Calculated properties

In experiments on Y5Sn3 (P63/mcm), a = 8.902, c = 6.536 Å (precipitate in Ti alloy).
Task: estimate the DFT-r2SCAN result for Y₅Sn₃ in P6₃/mcm.
Answer: a-axis lattice constant 8.957 Å and c lattice constant 6.593 Å

Task: estimate the DFT-HSE06 result for Sc₂MnGe₂(100) in P4/mbm (13.0 Å thick) (remark: not the ground state).
Answer: near-Fermi-level density of states (DOS, window half-width ≈ 0.2 eV) 0.375 states/eV per atom, spin polarisation of the electronic states near the Fermi level -1.36 % and largest on-site spin moment 4.433 μ_B

Q: What does DFT-PBEsol give for Mn₂FeSn in Cmcm?
A: The formation energy per atom is 0.05 eV/atom.

Q: What does rVV10 give for Te₄Bi₃AsCl₄ in Cm?
A: The hole effective mass (harmonic mean over directions) is 0.583 m0 and the alloy formation enthalpy from the P63mc parent compounds TeAsCl and TeBiCl is 7.294 meV atom⁻¹.

Q: What does PET-OMat-S (machine-learned potential) give for VNi₂Si₃ in P4̄m2?
A: The G_VRH is 66.10 GPa, the Young's modulus (Voigt–Reuss–Hill average) is 174.2 GPa, the second-order elastic constant C11 is 250.0 GPa, the second-order elastic constant C12 is 97.65 GPa, the second-order elastic constant C13 is 125.5 GPa and the second-order elastic constant C33 is 239.3 GPa.

Task: estimate the DFT-PBEsol result for the (010) surface of FeSeO in P21/c (5.2 Å film).
Answer: net spin moment 0.46 μB/atom

Q: What does DFT-HSE06 give for a neutral H interstitial defect in Ca₂InGaN₂ in P4mm (pure-element reservoirs, 24-atom supercell) (remark: doubtful: it includes the strain energy of another functional's geometry)?
A: The E_form is -0.50 eV.

Q: What does DFT-PBEsol give for Y₄ScAlO₉ in P2₁/c?
A: The mean Al–neighbor distance (4 nearest neighbors) is 1.768 Å and the mean Sc–neighbor distance (4 nearest neighbors) is 1.938 Å.

Q: What does BEEF-vdW give for TiVFeCo(110) in F4̄3m (8.2 Å thick)?
A: The near-Fermi-level density of states (DOS, window half-width ≈ 0.2 eV) is 0.961 states/eV per atom, the spin polarisation of the electronic states near the Fermi level is 29.82 % and the largest on-site spin moment is 1.019 μ_B.

Task: estimate the optB88-vdW result for a 2D sheet of HfPt₄S₄Se₆ in C2/m (1 monolayer).
Answer: electron affinity 4.58 eV

Q: What does DFT-r2SCAN give for La₂SnPbO₂ in P4mm?
A: The mass density is 7.367 g cm⁻³, the average nearest-neighbour interatomic distance is 2.645 Å, the mean Sn–neighbor distance (4 nearest neighbors) is 3.179 Å and the mean Pb–neighbor distance (4 nearest neighbors) is 3.179 Å.

Q: What does MACE-MPA-0+D3(BJ) (machine-learned potential) give for CaMgMo₂O₈ in P422?
A: The mean atomic volume is 11.9 Å³/atom.

Task: estimate the DFT-HSE06 result for As substituting for Se (site 2 of 2) in Cu₂CdSnSSe₃ in Cm (1/12 substitution) (remark: doubtful: it includes the strain energy of another functional's geometry).
Answer: substitution energy E_sub 1.68 eV

Q: What does HSEsol give for MgZnSe₂(010) in Pmc2₁ (21.3 Å thick)?
A: The ionisation energy is 6.51 eV.

Q: What does DFT-HSE06 give for TiRhCoZn(110) in F4̄3m (10.4 Å thick) (remark: doubtful: it includes the strain energy of another functional's geometry)?
A: The specific surface energy is 2.48 J/m^2.

Task: estimate the HISS result for ScTe₂ in Immm.
Answer: calculated VBM–CBM gap 0.00 eV